{"formula": "CrVP2", "sg": "No. 187", "xc": "r2SCAN", "volume per atom [Å³ per atom]": 12.8}
{"formula": "ZnHgAsO4", "sg": "No. 2", "xc": "r2SCAN", "net magnetization [μB/atom]": 0.00}
{"formula": "ScI3 (scandium iodide)", "sg": "No. 194", "xc": "r2SCAN+D4", "minimum energy spacing between the highest and second-highest valence bands near the band edge [eV]": 0.12, "hole effective mass in the lightest direction [m_0]": 0.79, "mh* along the heaviest direction [m_0]": 5.38, "separation ΔE between the top valence band and the next lower band at the hole band edge [eV]": 0.72, "electron DOS effective mass m*_DOS (limited) [m_0]": 1.28}
{"formula": "ReW4P4", "sg": "No. 87", "xc": "PET-OMAD, quasi-harmonic to first order (on a structure that the potential relaxed and DFT didn't)", "mean linear thermal expansivity at 300 K calculated with a machine-learned force field (MLFF) [ppm/K]": 6.9, "mean αL (ML potential, 300–1000 K) [ppm/K]": 7.5, "Grüneisen parameter γ at 300 K (MLIP)": 1.75, "linear thermal expansion coefficient along the a axis at 300 K from a machine-learning potential [ppm/K]": 8.0, "αb (300 K, MLIP) [ppm/K]": 8.0, "thermal expansion coefficient along the c axis at 300 K from a machine-learned potential [ppm/K]": 4.8}
{"formula": "PtLa", "sg": "No. 63", "xc": "r2SCAN", "ρ(300 K) for 8 nm × 8 nm wire from r2SCAN [uOhm cm]": 22.2}
{"formula": "Sn4BaSbSe4", "sg": "No. 166", "xc": "PBE", "mass density [g/cm^3]": 5.81, "E_compound − E_competing phases [meV/atom]": 75, "atomization energy per atom [eV/atom]": 3.38, "density of states at the Fermi level [per eV per atom]": 0.46}
{"formula": "Ca3BN4", "sg": "No. 123", "xc": "PBEsol", "net magnetization [μB/atom]": 0.00}
{"formula": "zirconium tin carbide MAX phase", "sg": "No. 194", "xc": "r2SCAN", "calculated bandgap energy [eV]": 0.00}
{"formula": "SrPd2As2", "sg": "P4/mmm", "xc": "r2SCAN+rVV10", "mass density [g/cm^3]": 7.52, "E_compound − E_competing phases [meV/atom]": 20, "atomization energy per atom [eV/atom]": 4.22, "density of states at the Fermi level [per eV per atom]": 0.26}
{"formula": "NiHf5Sb3", "sg": "No. 193", "xc": "PBEsol", "PBEsol orientation-averaged coefficient of linear thermal expansion α at 300 K in the full quasiharmonic approximation [ppm/K]": 10.5, "PBEsol thermal expansion mode cancellation ratio −α_neg/α_pos at 300 K [%]": 0.0, "mean linear CTE mismatch vs 8 × 10⁻⁶/K (300–1000 K, PBEsol) [ppm/K]": 2.4}
{"formula": "YLi2IO6", "sg": "No. 148", "xc": "r2SCAN", "calculated direct gap Eg^dir [eV]": 3.87}
{"formula": "GaAgTeSe", "sg": "No. 33", "xc": "r2SCAN+rVV10", "volume per atom [Å³ per atom]": 27.2}